Calculated properties

1. Na2AgPbF8 [Cmmm]: DFT-r2SCAN magnitude of the spin contribution to the silver magnetic moment in the presence of SOC 0.53 Bohr magnetons